Al5As2BiP2 (R3m) by r2SCAN -> cell volume per atom 23.5 Å^3/atom
sodium silver fluoride NaAgF6 (R-3) by r2SCAN (remark: doubtful: two programs disagree under PBEsol) -> cell volume per atom 13.9 Å^3/atom
AgCl6CsFrGa (F-43m) by PBEsol -> cell volume per atom 26.3 Å^3/atom
Ta2PtPd (Cmmm) by r2SCAN -> cell volume per atom 16.1 Å^3/atom